1. NaAgGa2S2Te2 (space group #5): r2SCAN+D3(BJ)-ATM energy of formation -0.7 eV/atom
2. TaPd2Zn (space group #123): DFT (r2SCAN) energy of formation -0.4 eV/atom
3. Sn4Te5S (space group #12): r2SCAN+rVV10 energy of formation -0.3 eV/atom
4. Ag2ZnGeTe4 (space group #121): PET-OMat-S (machine-learned potential) energy of formation -0.2 eV/atom